DFT results

K4TaNb3(BO3)8 in R-3, without spin polarization by r2SCAN => energy of formation -2.71 eV/atom
SbAs3O6 in P4332 by HSE06 => energy of formation -1.23 eV/atom